Computed values

- hydroxyl-terminated monoclinic HfO2(-111) with 2.3 terminal and 2.3 bridged OH per nm², band of the O-H stretch of OH bonded to Hf (one mode per cell) at the reacting site before the step O-H* + SiCl4 → O-SiCl3* + HCl, cell area 1.3 nm²: rev-vdW-DF2 (remark: such values missed their lab check in r2SCAN+rVV10) ν̃_harm 3684 cm-1
- beta-Si3N4 (P63/m), P on Si's site next to Ti on Si's site, charge -2, C1 symmetry, local vibrational mode: the only one found about its light atoms, mostly of atoms other than the defect's P, in a phonon gap: r2SCAN (remark: its lab check passed, but had no case like this) ν_harm 796 cm-1, harmonic LVM frequency for ¹⁵N instead of ¹⁴N at one nitrogen located 1.74 Å from the defect phosphorus 783 cm-1